First-principles data

1. (1 0 1) AuBaSc surface (P4/nmm), thickness t = 12.1 Å: PET-OMAD-S (machine-learned potential) surface energy 0.72 J/m²
2. (101̄1) CaP₂Zn₂ surface (P3̄m1), thickness t = 9.2 Å: vdW-DF2 surface energy 0.90 J/m²
3. (1 1 0) Ag₃Pd₅ surface (Fmmm), thickness t = 6.8 Å: EAM (force field) surface energy 1.26 J/m²
4. Rh4Pt5Zn (P4/mmm), (101) surface, 8.1 Å film: HISS (remark: doubtful: it includes the strain energy of another functional's geometry) surface energy 2.18 J/m²
5. (1 1 0) BaCrF₈Sr₂ surface (P1̄), thickness t = 10.6 Å: r2SCAN+rVV10 surface energy 0.46 J/m²
6. (101̄0) Cu₂IrMg₃ surface (P3̄m1), thickness t = 7.6 Å: PBEsol surface energy 1.42 J/m²
7. (1 0 0) GaHfPdRu surface (I4̄m2), thickness t = 10.5 Å: HSE06 (remark: doubtful: it includes the strain energy of another functional's geometry) surface energy 2.10 J/m²
8. Mg4ZrAg5 (P4/mmm), (110) surface, 9.0 Å film: mBEEF (remark: doubtful: it includes the strain energy of another functional's geometry) surface energy 1.03 J/m²
9. (1 1 1) AuCu3-type Sn₃U surface, thickness t = 10.5 Å: MACE-MPA-0 (machine-learned potential) (remark: not the ground state) surface energy 0.69 J/m²
10. Sc3Ir2Cu (Cmmm), (100) surface, 9.1 Å film: r2SCAN+SOC (remark: doubtful: it includes the strain energy of another functional's geometry) surface energy 1.61 J/m²
11. Cd2SeTe (P4/nmm), (100) surface, 8.3 Å film: PBEsol surface energy 0.18 J/m²
12. (1 1 0) Ca₃LaMg₄ surface (P4/mmm), thickness t = 13.8 Å: r2SCAN+SOC (remark: doubtful: it includes the strain energy of another functional's geometry) surface energy 0.68 J/m²
13. (0 0 1) PbSr₂ surface (Pnma), thickness t = 5.0 Å: r2SCAN+SOC (remark: doubtful: it includes the strain energy of another functional's geometry) surface energy 0.44 J/m²
14. (1 0 1) Cu₄Ni₂Y surface (I4/mmm), thickness t = 3.8 Å: LDA (remark: doubtful: it includes the strain energy of another functional's geometry) surface energy 2.08 J/m²
15. (1 0 0) Se₄SnY₅ surface (I4/m), thickness t = 9.2 Å: SevenNet-0 (machine-learned potential) surface energy 0.65 J/m²
16. (1 0 1) GaZnZr₄ surface (P4/mcc), thickness t = 6.1 Å: PBEsol surface energy 1.82 J/m²
17. (1 1 0) PdPtSc₂ surface (Fm3̄m), thickness t = 6.9 Å: SevenNet-l3i5 (machine-learned potential) surface energy 0.79 J/m²
18. (1 1 0) Co₂O₇V₂ surface (C2/m), thickness t = 9.8 Å: BEEF-vdW (remark: doubtful: it includes the strain energy of another functional's geometry) surface energy 0.36 J/m²
19. (1 0 0) Al₂CaTe₄ surface (P4/nbm), thickness t = 4.0 Å: HSE03 (remark: doubtful: it includes the strain energy of another functional's geometry) surface energy 0.16 J/m²
20. Au6Zn8Ga (R-3), (10-11) surface, 11.9 Å film: PET-OMAD-S (machine-learned potential) (remark: doubtful: the cells may differ in a second way, such as a distortion that only some of them made, so their differences needn't come from the stated change) surface energy 0.95 J/m²
21. (0 1 0) PdSrTe₃Zr surface (P2₁/m), thickness t = 4.1 Å: BEEF-vdW (remark: doubtful: it includes the strain energy of another functional's geometry) surface energy 0.43 J/m²
22. (112̄0) Cd₄S₃Te surface (R3m), thickness t = 6.3 Å: r²SCAN surface energy 0.38 J/m²
23. HfCu2Si2 (I4/mmm), (100) surface, 3.7 Å film: LDA (remark: doubtful: it includes the strain energy of another functional's geometry) surface energy 2.30 J/m²
24. (0 1 0) CuNi₃Sn₃ surface (Cm), thickness t = 6.1 Å: LDA (remark: doubtful: it includes the strain energy of another functional's geometry) surface energy 1.26 J/m²